DFT results

Experimentally, bulk AgGaS2 (chalcopyrite, I-42d) has a band gap of 2.64 eV (298 K, direct). With HSE06@PBE, we obtain for the (110) surface of chalcopyrite AgGaS2 [I-42d] (10.0 Å film) a calculated band gap of 2.8 eV. With LDA, we obtain for Ge6Si [C2/m] a calculated band gap of 0.0 eV. Calculations on In substituting for Sn in SnGeSTe [R3m] (1 in 7) with MACE-MPA-0 (machine-learned potential) yield a ΔE_sub of 0.0 eV. Calculations on a free-standing 2D crystal of GeBi2Se2Te2 [R3m] (2L) with rev-vdW-DF2 yield a mean NN distance of 2.928 angstrom, a thickness between the outermost atoms of 24.64 angstrom and an average interlayer distance d of 13.68 angstrom. Calculations on a free-standing 2D crystal of HfSeTe [P3m1] (2L) with PBE yield a DOS within ~0.2 eV of EF of 0.171 states/eV per atom. With PBEsol, we obtain for SrHf5 [P2/m] a DOS within ~0.2 eV of EF of 1.243 states/eV per atom. With PET-OMat-S (machine-learned potential), we obtain for LaBi3Se4 [Pm-3m] an average volume per atom of 30 Å³/atom. With PBEsol, we obtain for CoNi2Al3(100) surface [Cmmm] (thickness t = 4.0 Å) a DOS within ~0.2 eV of EF of 0.793 states/eV per atom. With PBE, we obtain for the neutral Al(Ru) defect (8-fold site) in Ru3Rh2NiAl6 [C2/m] (periodic cell with 24 atoms) a DOS within ~0.4 eV of EF of 0.293 states/eV per atom. With PBEsol, we obtain for the neutral Vac(Al) defect (site 1 of 2) in dhcp aluminum (periodic cell with 36 atoms) a DOS within ~0.4 eV of EF of 0.426 states/eV per atom. Calculations on a slab cut parallel to the (11-20) plane of GaAlN2 (~8 Å thick) with r2SCAN+rVV10 yield a CBM depth below vacuum of 3.5 eV. Calculations on TiNiSi4 [P4/mmm] with PBEsol (remark: without LO-TO splitting) yield a highest optical phonon frequency at Γ of 396 cm⁻¹. With PET-OMat-S+D3(BJ) (machine-learned potential), we obtain for the neutral Vac(Cd) defect (site 5 of 6) in Cd6SSe5 [Cm] (24-atom cell, μi = μi(pure element)) a defect formation enthalpy ΔHf of 3.5 eV. With PBEsol, we obtain for the (100) surface of Ag5Cl3Br2 [Immm] (5.9 Å film) a CBM depth below vacuum of 4.8 eV. With PBEsol, we obtain for the neutral Vac(Al) defect (site 2 of 2) in GaAl2As3 [P3m1] (24-atom cell, μi = μi(pure element)) (remark: doubtful) a defect formation enthalpy ΔHf of 3.6 eV. Experiment gives Ga2O3 (C2/m) a density of 5.88 g/cm³ (β, X-ray density) and a = 4.982, c = 13.433 Å (298 K, on the paper's own axes). Calculations on β-gallia [C2/m] with PBEsol yield a ρ_calc of 5.884 g/cm³, a mean NN distance of 1.868 angstrom, an a-axis length of 12.28 angstrom, a lattice parameter b of 3.050 angstrom, a cell length c of 5.813 angstrom and a β angle of the conventional unit cell of 103.7 °. Calculations on Ga2NAs(11-20) surface [P3m1] (thickness t = 7.3 Å) with PBE yield a surface energy σ of 0.0 J m-2. With LDA, we obtain for ruthenium aluminide(001) surface [P213] (thickness t = 4.8 Å) a surface energy σ of 2.3 J m-2. Calculations on TiNbC2 [R-3m] with TPSS yield a DOS within ~0.4 eV of EF of 0.319 states/eV per atom. Calculations on ZnCd2Hg3Te6 [P1] with PBEsol yield a ΔE_mix vs. Cm ZnHgTe2 and Cm CdHgTe2 of 1.722 meV per atom. With PET-OMAD-S (machine-learned potential), we obtain for LiIrGa2 [Fm-3m] an E_form of -0.5 eV atom⁻¹. With r2SCAN+rVV10, we obtain for Bi2AlGaO6 [R3] a harmonic average of the effective mass of holes over crystal directions of 1.859 m0 and a maximum phonon frequency at Γ (simulation cell) of 728.2 cm⁻¹. With r2SCAN, we obtain for Co4Cu5Si3 [P-43m] a DOS within ~0.4 eV of EF of 0.752 states/eV per atom. With PBE, we obtain for SnGe4C(11-20) surface [P3m1] (thickness t = 7.7 Å) a surface energy σ of 0.4 J m-2.